1. diffusion of Ni along the fcc Al Σ5 (210)[001] symmetric tilt GB: RPBE (remark: the same calculation in r2SCAN missed its lab check) segregation energy from its most stable site in bulk Al (negative if bound) -0.84 eV